Computed values

## L21 Ni$_{2}$MnGa
PBE results
atomic volume: 12 Å^3/atom